[r²SCAN+rVV10] C16H16O3 (space group P-1): number of electrons in occupied 2p states per C atom = 2.7, centroid of the occupied C 2p PDOS (E_VBM = 0) = -5.09 eV, number of electrons in occupied 1s states per H atom = 0.6, centroid of the occupied H 1s PDOS (E_VBM = 0) = -5.62 eV, number of electrons in occupied 2p states per O atom = 4.2, centroid of the occupied O 2p PDOS (E_VBM = 0) = -4.66 eV
[DFT (r2SCAN)] SnCu₈Mg₃ (space group R3m, no. 160): number of electrons in occupied 3d states per Cu atom = 9.8, copper 3d band centre (filled states only, Fermi level at zero) = -3.10 eV, number of electrons in occupied 5s states per Sn atom = 1.7, tin 5s band centre (filled states only, Fermi level at zero) = -7.54 eV, number of electrons in occupied 5p states per Sn atom = 3.6, tin 5p band centre (filled states only, Fermi level at zero) = -3.54 eV
[r²SCAN+U] BaTi3(BO3)4 (space group C2): number of electrons in occupied 2p states per O atom = 4.9, centroid of the occupied O 2p PDOS (E_VBM = 0) = -5.33 eV
[r²SCAN+rVV10] NpBiK₂S₄ (space group P2/m, no. 10): number of electrons in occupied 5f states per Np atom = 4.2, centroid of the occupied Np 5f PDOS (E_VBM = 0) = -0.39 eV, number of electrons in occupied 3p states per S atom = 4.8, centroid of the occupied S 3p PDOS (E_VBM = 0) = -3.08 eV
[DFT (r2SCAN)] Zn₁₀Mn₃ (space group Fmm2, no. 42): number of electrons in occupied 3d states per Mn atom = 5.8, manganese 3d band centre (filled states only, Fermi level at zero) = -3.10 eV, number of electrons in occupied 3d states per Zn atom = 10, zinc 3d band centre (filled states only, Fermi level at zero) = -7.83 eV
[r²SCAN+rVV10] C₄H₇N₇O₄ (space group P1̄, no. 2): number of electrons in occupied 2p states per C atom = 2.4, centroid of the occupied C 2p PDOS (E_VBM = 0) = -5.97 eV, number of electrons in occupied 1s states per H atom = 0.6, centroid of the occupied H 1s PDOS (E_VBM = 0) = -6.18 eV, number of electrons in occupied 2p states per O atom = 4.4, centroid of the occupied O 2p PDOS (E_VBM = 0) = -3.85 eV
[r²SCAN+rVV10] TaTe₃ (space group P2₁/m, no. 11): number of electrons in occupied 5d states per Ta atom = 4.0, tantalum 5d band centre (filled states only, Fermi level at zero) = -2.91 eV, number of electrons in occupied 5s states per Te atom = 1.8, tellurium 5s band centre (filled states only, Fermi level at zero) = -11.58 eV, number of electrons in occupied 5p states per Te atom = 4.2, tellurium 5p band centre (filled states only, Fermi level at zero) = -3.36 eV
[r²SCAN+rVV10] C₁₂H₁₆N₄NiO₄S (space group C2/c, no. 15): number of electrons in occupied 2p states per N atom = 4.1, centroid of the occupied N 2p PDOS (E_VBM = 0) = -6.06 eV, number of electrons in occupied 1s states per H atom = 0.6, centroid of the occupied H 1s PDOS (E_VBM = 0) = -6.80 eV, number of electrons in occupied 3d states per Ni atom = 8.3, centroid of the occupied Ni 3d PDOS (E_VBM = 0) = -1.49 eV
[DFT (r2SCAN)] AgPd₁₄Ni (space group Amm2, no. 38): number of electrons in occupied 3d states per Ni atom = 8.6, nickel 3d band centre (filled states only, Fermi level at zero) = -2.41 eV, number of electrons in occupied 4d states per Pd atom = 9.3, palladium 4d band centre (filled states only, Fermi level at zero) = -2.54 eV, number of electrons in occupied 4d states per Ag atom = 9.8, silver 4d band centre (filled states only, Fermi level at zero) = -4.38 eV
[DFT (r2SCAN)] Ag₃ScP₂O₈ (space group C2/m, no. 12): number of electrons in occupied 4d states per Ag atom = 9.9, centroid of the occupied Ag 4d PDOS (E_VBM = 0) = -1.93 eV, number of electrons in occupied 3d states per Sc atom = 1.1, centroid of the occupied Sc 3d PDOS (E_VBM = 0) = -4.39 eV, number of electrons in occupied 3p states per P atom = 1.1, centroid of the occupied P 3p PDOS (E_VBM = 0) = -6.00 eV
[DFT (r2SCAN)] monoclinic Pr₂SiO₄Te: number of electrons in occupied 5d states per Pr atom = 1.3, centroid of the occupied Pr 5d PDOS (E_VBM = 0) = -4.05 eV, number of electrons in occupied 3p states per Si atom = 0.8, centroid of the occupied Si 3p PDOS (E_VBM = 0) = -6.23 eV, number of electrons in occupied 2p states per O atom = 5.0, centroid of the occupied O 2p PDOS (E_VBM = 0) = -4.63 eV
[DFT (r2SCAN)] Al₆W (space group Cmcm, no. 63): number of electrons in occupied 5d states per W atom = 5.7, tungsten 5d band centre (filled states only, Fermi level at zero) = -2.10 eV, number of electrons in occupied 3p states per Al atom = 2.0, aluminum 3p band centre (filled states only, Fermi level at zero) = -3.80 eV
[DFT (r2SCAN)] NpTh₂BaN₅ (space group Immm, no. 71): number of electrons in occupied 5p states per Ba atom = 5.9, centroid of the occupied Ba 5p PDOS (E_VBM = 0) = -14.10 eV, number of electrons in occupied 6d states per Th atom = 1.7, centroid of the occupied Th 6d PDOS (E_VBM = 0) = -3.26 eV, number of electrons in occupied 5f states per Th atom = 0.6, centroid of the occupied Th 5f PDOS (E_VBM = 0) = -2.45 eV
[DFT (r2SCAN)] ZnAuLa₄ (space group Pnma, no. 62): number of electrons in occupied 3d states per Zn atom = 9.9, zinc 3d band centre (filled states only, Fermi level at zero) = -7.10 eV
[r²SCAN+U] Ba2CaCuFe2F14 (space group C2/c): number of electrons in occupied 5p states per Ba atom = 6.0, centroid of the occupied Ba 5p PDOS (E_VBM = 0) = -9.52 eV, number of electrons in occupied 3d states per Cu atom = 9.1, centroid of the occupied Cu 3d PDOS (E_VBM = 0) = -2.47 eV, number of electrons in occupied 3d states per Fe atom = 5.5, centroid of the occupied Fe 3d PDOS (E_VBM = 0) = -5.46 eV
[r²SCAN+rVV10] V₄AgS₈ (space group Pm, no. 6): number of electrons in occupied 4d states per Ag atom = 9.8, silver 4d band centre (filled states only, Fermi level at zero) = -4.05 eV, number of electrons in occupied 3d states per V atom = 3.8, vanadium 3d band centre (filled states only, Fermi level at zero) = -2.57 eV, number of electrons in occupied 3p states per S atom = 4.5, sulfur 3p band centre (filled states only, Fermi level at zero) = -3.55 eV